CrVO4-type PVO4, phosphorus-site tin, 1-in-6 replacement by vdW-DF2 (remark: not the ground state) => total spin moment per cell 11 μB, highest spin moment of any atom 1.817 μB